DFT results

Within r²SCAN, Mn diffusion along the symmetric tilt grain boundary of hcp Ru with boundary plane (10-12) and tilt axis [1-210] (remark: this method missed its lab check; may depend on the cell's width) is found to have a migration energy of the Mn interstitial or interstitialcy along [10-1-1] of 1.94 eV.